Mg3Cd2ZnTe6 [P-4m2, tetragonal], substitutional antimony on the tellurium site (SbTe) (site 2 of 3), 1 out of 24; r²SCAN+rVV10 (remark: doubtful); net μ_spin per cell 1 μ_B; maximum atom-resolved spin moment 0.317 μ_B
Y3Pd2Al7 [R-3m, rhombohedral], substitutional indium on the palladium site (InPd), 1 out of 8; BLYP; mean density of states in a window of roughly ±0.4 eV centred on EF 0.466 states/eV per atom
rutile SnO2 [P42/mnm, tetragonal], substitutional molybdenum on the tin site (MoSn), 1 out of 8; HSE; calculated highest occupied to lowest unoccupied eigenvalue gap 1.012 eV; net μ_spin per cell 2 μ_B; maximum atom-resolved spin moment 1.706 μ_B
Mg3Sc4Rh [P4/mmm], neutral Sc vacancy (12-fold site), 32-atom cell, from the pure elements; PET-OMat-S (machine-learned potential) (remark: doubtful: it relaxed to a cell whose proportions differ from the given one's by over 8%); formation enthalpy 1.41 eV
Ga3N2As [P3m1, trigonal], neutral arsenic monovacancy (VAs) (site 1 of 2), relative to the pure elements, supercell of 36 atoms; PET-OMat-S (machine-learned potential); formation enthalpy -2.20 eV
Ni3In7 [Im-3m, cubic], substitutional lead on the indium site (PbIn) (4-fold site), 1 out of 28; HSE; ΔE_sub 0.37 eV
Sr3RuO6 [R-3, rhombohedral], neutral strontium monovacancy (VSr), 40-atom supercell; r²SCAN; average displacement of first-nearest-neighbor atoms away from the defect site 0.203 Å; maximum atomic displacement in the host lattice 0.424 Å
BaRh2In5 [Immm], (010) surface, 11.7 Å film; r²SCAN; mean nearest-neighbour distance 2.744 Å; z_max − z_min of the slab's atomic positions 10.65 Å; smallest interatomic separation 2.565 Å
Nb3WMo2 [Imma], (001) surface, 20.3 Å film; WC (remark: doubtful: it includes the strain energy of another functional's geometry); specific surface energy 3.02 J/m^2
Zn3Se2Te [P3m1], neutral H interstitial, 48-atom cell; HSE; calculated largest energy gap near the Fermi level 0.386 eV; calculated highest occupied to lowest unoccupied eigenvalue gap 0.000 eV
TaCo2Cu [P4/mmm], neutral Ta-on-Co antisite, 32-atom cell; r²SCAN; mean density of states in a window of roughly ±0.4 eV centred on EF 0.467 states/eV per atom
YZrAs [I4/mmm, tetragonal]; r²SCAN; mean density of states in a window of roughly ±0.2 eV centred on EF 0.828 states/eV per atom
YNi6Ge6 [P6/mmm], (10-11) surface, 3.8 Å film; HISS; mean density of states in a window of roughly ±0.2 eV centred on EF 0.462 states/eV per atom
Sc5SeS5 [P-1, triclinic]; r²SCAN+SOC (remark: doubtful: it includes the strain energy of another functional's geometry); formation energy per atom -2.16 eV per atom
SrLa4Te5(100) slab [I4/mmm, tetragonal], 6.8-Å-thick slab; HSEsol; vacuum work function 2.73 eV
Y3Ag2Al7 [C2/m, monoclinic], substitutional nickel on the aluminum site (NiAl) (6-fold site), 1 out of 21; r²SCAN; mean density of states in a window of roughly ±0.4 eV centred on EF 0.417 states/eV per atom
Rh4CoNi5(100) slab [C2/m, monoclinic], 6.4-Å-thick slab; HSE; calculated energy band gap 0.00 eV
MgPrGa [P-62m, hexagonal]; HSE; magnetic moment 0.68 μ_B/atom
SrCaSnO4 [Cmcm, orthorhombic]; GGA-PBEsol; me* 0.36 m0
MnFe2Ni [P3m1], (11-20) surface, 4.9 Å film; GGA-PBEsol (remark: doubtful); specific surface energy 3.03 J/m^2
SnGeSe2 [Pmn21, orthorhombic], substitutional aluminum on the tin site (AlSn), x_Al = 25%; r²SCAN+rVV10; lattice parameter along the a axis 3.923 Å; unit-cell parameter b 11.16 Å; lattice parameter c 4.569 Å; average distance from the impurity site to the 3 nearest atoms 2.454 Å; relative change in volume per atom -1.752 %
SrAgBi [F-43m], (110) surface, 7.5 Å film; r²SCAN+D3(BJ); ionisation energy 3.89 eV
V3Pd4 [P6/mmm, hexagonal]; HSE; mean density of states in a window of roughly ±0.4 eV centred on EF 0.694 states/eV per atom
SnGe2SiSe8 [P-4, tetragonal], neutral tin interstitial (Sn_i), 48-atom supercell; HSE; maximum atomic displacement in the host lattice 1.964 Å